ωB97M-V/SMD//B3LYP-D4 gives aqueous Ti-O scission with OH⁻ as the etching species (TiF3-OTi(OH)3 cluster for TiO2) (3 additional explicit water molecules, 1 M etchant, hydrolysis) (remark: this method missed its lab check; no saddle was found, so a constrained structure stands in for it; includes the metal's uptake of water; the metal may hold too few waters; forms with a further bridge, which can be much lower, were left out) a Gibbs energy of the transition state relative to the separated reactants (Ti-O breaks, 25 °C) of -64.6 kJ/mol.